DFT results

| Crystal | Symmetry | System | Method | Remark | Result |
|---|---|---|---|---|---|
| ferroelectric orthorhombic hafnium dioxide | - | Ta_Hf defect, charge -2, spin 1/2, about C1 symmetry, nucleus: O with 1 Ta at 2.06 Å and 2 Hf at 2.12 to 2.13 Å, 2.06 Å from the atom with the most spin | HSE06 | this charge is never the stable one; the electron may be partly the host's own | ¹⁷O isotropic hyperfine coupling constant -0.23 MHz; ¹⁷O dipolar hyperfine coupling T (A∥ = a_iso + 2T) -4.20 MHz; eQV_zz/h at the ¹⁷O nucleus 2.35 MHz; asymmetry parameter η 0.43; spin density integrated over the atom's Voronoi cell 0.042 electrons; site-projected net spin of p character (PAW sphere) 0.011 electrons |
| O at the Σ9 (114)[1-10] symmetric tilt grain boundary in fcc Ir | - | 0.8 solute atoms per nm² | PBEsol | the same calculation in r2SCAN missed its lab check; a lower structure may exist | lowest segregation energy E_seg,min with respect to the most stable solute site in bulk Ir (negative if bound) -1.55 eV |
| β-PbF2(111) | - | reaction Pb* + 2 F* + 2 H2(g) → Pb vacancy + PbH2(g) + 2 HF(g) at a top Pb atom (originally bonded to 7 F), 1.35 nm² cell | r²SCAN+rVV10 | this method missed its lab check on which materials etch; may include a rearrangement of the surface; the vacancy's form may be peculiar to r2SCAN+rVV10 | total reaction energy per atom removed 5.03 eV |
| the aqueous cleavage of the Si-C bond of Si(OH)3-CH3 (a cluster model of a low-k organosilicate) by water | - | 1 further explicit water, in pure water, direct path with no adduct | PBE0-D3(BJ)/SMD//B3LYP-D4 | this method missed its lab check; the change with temperature is unreliable | log10 of the Eyring rate constant per bond (s⁻¹) in pure water at 80 °C -17.8; log10 of the Eyring rate constant per bond (s⁻¹) in pure water at 160 °C -13.4 |
| the reaction Ni(dmap)2* → Ni(dmap)* + dmap* on Ni/Si-terminated NiSi(010) (axes b < a < c) | - | dmap: 1-dimethylamino-2-propoxide | optB88-vdW//rev-vdW-DF2 | the same calculation in rev-vdW-DF2 missed its lab check | activation barrier relative to the adsorbed reactant 0.05 eV; TS energy vs. gas-phase reactant -3.76 eV |
| Si(100)-(2×1), with one H on each dimer atom, then modified (H replaced by I: 0.8 per nm²) | - | recoil ejection of SiI from the surface, kick along the outward normal to the group SiI as a whole, which has 3 Si-Si bonds to the surface and whose Si lies 2.29 Å below the highest atom, 1.18 nm² cell at 0 K | r²SCAN+rVV10 on r²SCAN geometries | the same calculation in r2SCAN missed its lab check on differences between elements' cohesive energies | unrelaxed binding energy of SiI (cost of removal as a neutral unit, all atoms fixed) 6.69 eV |
| amorphous In-Ga-Zn oxide (In:Ga:Zn = 3:2:1) | - | Ga atom (bonded to 4 O; 3.44 Å from the defect) at interstitial H (charge -1; as H on metal; nearest metals Zn at 1.8 Å, In at 1.8 Å, In at 2.7 Å, Zn at 3.3 Å and Zn at 3.3 Å) | HSE06 on r²SCAN geometries | such values missed their lab check; a learned potential made the glass; usually not the lowest form at this charge | NQCC C_Q for Ga-71 22.7 MHz |
| ruthenium metal (Ru) | P6_3/mmc | pair of substitutional Ti and S atoms on the Ru sublattice, supercell of 96 sites, pair distance 3.26 Å, ideal sites 3.79 Å apart, 4 shared host neighbours | RPBE on rescaled r²SCAN geometries | the same calculation in r2SCAN missed its lab check on indium's pairs in Cu and Ag; may not be converged with the k-mesh | pair binding energy (positive when binding is favorable) 0.027 eV |